Simulation summary

- HfSiO4 (space group I41/amd), P on Si's site next to a vacancy of O, charge +1: DFT (r2SCAN) Bader charge of one O atom 4.7 Å from the defect center -1.46 e
- OH-terminated anatase TiO2(001) (4.7 terminal OH nm⁻²), surface O atom (bonded to 2 Ti, and to Si of the adsorbate; 0.7 Å below the adsorbate-free surface's top heavy atom) beside intact adsorbed SiHCl3, adsorbate coverage of 0.78 per nm²: r2SCAN on r2SCAN+rVV10 geometries (remark: the real surface's full reconstruction is left out) ground-state Bader charge of O -1.45 e, Bader atomic charge q(O) in the core-hole final state, hole charge counted -0.88 e
- baddeleyite (ZrO2), F–Sc defect pair (FO–ScZr), O site (3 × Zr, 2.05–2.16 Å), q = 0: DFT (r2SCAN) Bader charge of one O atom 5.1 Å from the defect center -1.35 e
- amorphous Ta2O5 with 4.7 OH groups/nm², surface O atom (bonded to 2 Ta; 1.9 Å below the adsorbate-free surface's top heavy atom) beside the adsorbed product of the step O-H* + O-AlMe(OiPr)* → (O)2Al(OiPr)* + CH4 (earlier: AlMe2(OiPr) monomer binds at O-H and loses Me as CH4), adsorbate coverage of 0.79 per nm²: r2SCAN on r2SCAN+rVV10 geometries (remark: one small patch, and a learned potential made the glass; the surface is metastable, as it has a lower form; the product may have lower forms) ground-state Bader charge of O -1.15 e, Bader atomic charge q(O) in the core-hole final state, hole charge counted -0.71 e
- HfO2(001) (monoclinic, hydroxylated, bridging OH at 7.6 nm⁻²), surface O atom (bonded to O and 3 Hf; 2.2 Å below the adsorbate-free surface's top heavy atom) beside reacted F2 (split into 2 × F (on Hf)), adsorbate coverage of 0.95 per nm²: r2SCAN on r2SCAN+rVV10 geometries (remark: other products may be lower) ground-state Bader charge of O -0.67 e
- cubic Y2O3 (space group Ia-3), Al–vacancy defect pair (AlY–VY), charge -3, on the Y site with 6 O at 2.28 Å and the Y site with 6 O at 2.25 to 2.33 Å, atom: O with 1 Al at 1.77 Å and 2 Y at 2.18 to 2.37 Å, 1.8 Å from the defect: DFT (r2SCAN) ground-state Bader charge of O -1.55 e, change in O Bader charge relative to the perfect crystal -0.08 e
- clean amorphous Al2O3, surface O atom (bonded to Al, and to C of the adsorbate; 0.6 Å above the adsorbate-free surface's top heavy atom) beside reacted CF2 (split into CF (on Al and O) and F (on Al)), adsorbate coverage of 0.90 per nm²: r2SCAN on r2SCAN+rVV10 geometries (remark: one small patch, and a learned potential made the glass; other products may be lower; less sure, as electrons probably drifted into a level that the hole pulls down) Bader atomic charge q(O) in the core-hole final state, hole charge counted -0.74 e
- monoclinic Ga2O3, Ca–In defect pair (CaGa–InGa), Ga site (6 × O, 1.94–2.07 Å), q = -1: DFT (r2SCAN) mean Bader charge on 2 O atoms at 1.5 Å from the defect centre -1.33 e, mean Bader charge on 2 O atoms at 2.5 Å from the defect centre -1.31 e, mean Bader charge on 2 O atoms at 2.7 Å from the defect centre -1.31 e, mean Bader charge on 2 Ga atoms at 2.7 Å from the defect centre 2.00 e, mean Bader charge on 3 O atoms at 3.4 Å from the defect centre -1.31 e, Bader charge of one O atom 3.5 Å from the defect center -1.32 e
- amorphous Si2N2O (NH2: 1.7 nm⁻², OH: 3.4 nm⁻², NH: 3.4 nm⁻²), O atom (in CO; bonded to C; accepting an H bond from N) of reacted CO (turned into CH2NO (with NH2 from the slab, on Si)), adsorbate coverage of 0.85 per nm²: r2SCAN on r2SCAN+rVV10 geometries (remark: one small patch, and a learned potential made the glass; the surface is metastable, as it has a lower form; other products may be lower) ground-state Bader charge of O -1.20 e, Bader atomic charge q(O) in the core-hole final state, hole charge counted -0.68 e, screening electrons gained by the adsorbate with the core hole (Bader count, which overstates charge transfer) 0.43
- an extra O atom in amorphous VN, begun with parallel moments, in one cell, at the highest saddle of the easiest endless path, with nearby atoms V 1.93, V 1.98, V 2.00 Å away: DFT (PBEsol) (remark: a learned potential made the glass) QTAIM charge on O -1.07 e, estimated partial volume per O atom 5.6 Å³, largest shift in a host atom's position (one nitrogen atom) 1.16 Å
- Ru(0001) (clean surface), O atom (bonded to C, and to Ru of the surface; one of 4 alike) of intact adsorbed dicobalt hexacarbonyl tert-butylacetylene, adsorbate coverage of 0.63 per nm²: r2SCAN on r2SCAN+rVV10 geometries (remark: partly dissociated, with a bond stretched by over 18%) ground-state Bader charge of O -1.10 e, Bader atomic charge q(O) in the core-hole final state, hole charge counted -0.74 e, screening electrons gained by the adsorbate with the core hole (Bader count, which overstates charge transfer) 0.88, initial-state ΔBE(O 1s) range across like atoms (max − min) 0.14 eV
- bixbyite In2O3 (space group Ia-3), Re on In's site, charge +4, on the In site with 6 O at 2.13 to 2.23 Å: DFT (r2SCAN) mean Bader charge on 4 O atoms at 1.8 Å from the defect centre -1.04 e, mean Bader charge on 2 O atoms at 2.1 Å from the defect centre -1.21 e, mean Bader charge on 6 In atoms at 3.5 Å from the defect centre 1.93 e, mean Bader charge on 2 O atoms at 3.8 Å from the defect centre -1.26 e, Bader charge of one In atom 3.9 Å from the defect center 1.94 e
- quartz-type GeO2, Hf–P defect pair (HfGe–PGe), defect charge of +1: DFT (r2SCAN) Bader charge of one O atom 0.7 Å from the defect center -1.46 e, Bader charge of one O atom 2.1 Å from the defect center -1.45 e, Bader charge of one O atom 2.6 Å from the defect center -1.25 e, Bader charge of one O atom 2.7 Å from the defect center -1.45 e, Bader charge of one O atom 2.8 Å from the defect center -1.26 e, partial charge q from Bader analysis of one O atom 2.9 Å away from the defect center, the lower in signed value of 2 types there -1.45 e
- zircon-type ZrSiO4, Al–F defect pair (AlSi–FO), defect charge of 0: DFT (r2SCAN) Bader charge of one O atom 3.3 Å from the defect center -1.49 e, Bader charge of one Zr atom 3.5 Å from the defect center 2.75 e, mean Bader charge on 2 O atoms at 3.7 Å from the defect centre -1.48 e, mean Bader charge on 2 Zr atoms at 3.9 Å from the defect centre 2.74 e, Bader charge of one O atom 4.1 Å from the defect center -1.49 e, Bader charge of one O atom 4.9 Å from the defect center -1.47 e
- an extra O atom in amorphous Hf41Si11N48, in one cell, at the most stable site, with nearby atoms Hf 2.04, Hf 2.04, Hf 2.22 Å away: DFT (r2SCAN) (remark: a learned potential made the glass) QTAIM charge on O -1.32 e, estimated partial volume per O atom -0.6 Å³, largest shift in a host atom's position (one hafnium atom) 0.62 Å
- Pt(111) (clean surface), O atom (in C6H5CoO; bonded to C) of the adsorbed product of the step CoCp(CO)2 → Co(C5H5)(CO)* + CO*, adsorbate coverage of 0.94 per nm²: r2SCAN on r2SCAN+rVV10 geometries (remark: not fully relaxed in its magnetic state; the product may have lower forms) ground-state Bader charge of O -1.14 e, Bader atomic charge q(O) in the core-hole final state, hole charge counted -0.73 e, screening electrons gained by the adsorbate with the core hole (Bader count, which overstates charge transfer) 0.87
- clean GaN(10-10) slab, O atom (bonded to C, and to Ga of the surface; one of 2 alike) of intact adsorbed CO2, adsorbate coverage of 1.01 per nm²: r2SCAN on r2SCAN+rVV10 geometries ground-state Bader charge of O -1.19 e, Bader atomic charge q(O) in the core-hole final state, hole charge counted -0.70 e, screening electrons gained by the adsorbate with the core hole (Bader count, which overstates charge transfer) 0.47
- NH2/NH-terminated β-Si3N4(0001) with 6.0 NH2 nm⁻² and 6.0 NH nm⁻², O atom (in a molecule with no bond to the surface; bonded to C; accepting an H bond from N) of intact adsorbed EtCOOH, adsorbate coverage of 0.67 per nm²: r2SCAN on r2SCAN+rVV10 geometries ground-state Bader charge of O -1.24 e, Bader atomic charge q(O) in the core-hole final state, hole charge counted -0.69 e, screening electrons gained by the adsorbate with the core hole (Bader count, which overstates charge transfer) 0.11
- (101)-oriented α-cristobalite SiO2 with a single-silanol surface concentration of 4.9 × 10¹⁴ cm⁻², O atom (in F4HO2W; bonded to O and W) of the adsorbed product of the step O-WF5* + H2O2 → O-WF4(OOH)* + HF (earlier: WF6 binds at O-H and loses F as HF), adsorbate coverage of 0.61 per nm²: r2SCAN on r2SCAN+rVV10 geometries (remark: the product may have lower forms; less sure, as electrons probably drifted into a level that the hole pulls down) Bader atomic charge q(O) in the core-hole final state, hole charge counted -0.33 e, screening electrons gained by the adsorbate with the core hole (Bader count, which overstates charge transfer) 0.19
- hydroxylated wurtzite ZnO(0001) (5.6 bridging OH/nm²), surface O atom (bonded to H and Zn, and to Al of the adsorbate; 0.7 Å above the adsorbate-free surface's top heavy atom) beside reacted AlEt3 (split into C4H10Al (on O) and C2H5 (on Zn)), adsorbate coverage of 0.92 per nm²: r2SCAN on r2SCAN+rVV10 geometries (remark: the slab has an unscreened polarization field; other products may be lower) ground-state Bader charge of O -1.45 e, Bader atomic charge q(O) in the core-hole final state, hole charge counted -0.89 e
- hydroxylated hexagonal La2O3(0001) with a surface OH concentration of 10.0 × 10¹⁴ cm⁻², surface O atom (bonded to H and 2 La; 0.2 Å above the adsorbate-free surface's top heavy atom) beside reacted XeF2 (split into Xe (with no bond to the surface) and 2 × F (on La)), adsorbate coverage of 0.83 per nm²: r2SCAN on r2SCAN+rVV10 geometries (remark: one of several forms of this termination; the surface is metastable, as it has a lower form; other products may be lower) ground-state Bader charge of O -1.37 e
- IrO2 (space group P4_2/mnm), rutile-type: DFT (r2SCAN) QTAIM atomic charge of O surrounded by 3 Ir -0.92 e, QTAIM atomic charge of Ir surrounded by 6 O 1.83 e
- clean MgO(100) slab, O atom (bonded to C, and to 4 Mg of the surface) of intact adsorbed Mo(CO)6, adsorbate coverage of 0.71 per nm²: r2SCAN on r2SCAN+rVV10 geometries (remark: a bond of the surface opens) ground-state Bader charge of O -1.42 e, Bader atomic charge q(O) in the core-hole final state, hole charge counted -0.84 e, screening electrons gained by the adsorbate with the core hole (Bader count, which overstates charge transfer) 0.20
- W(110) (clean surface), O atom (in CO; bonded to C, and to W of the surface; one of 2 alike) of the adsorbed product of the step Co(C5H5)(CO)* → Co(C5H5)* + CO* (earlier: CoCp(CO)2 dissociates at its bond to CO), adsorbate coverage of 0.88 per nm²: r2SCAN on r2SCAN+rVV10 geometries (remark: the product may have lower forms) ground-state Bader charge of O -1.18 e, Bader atomic charge q(O) in the core-hole final state, hole charge counted -0.78 e, screening electrons gained by the adsorbate with the core hole (Bader count, which overstates charge transfer) 0.91, initial-state ΔBE(O 1s) range across like atoms (max − min) 0.21 eV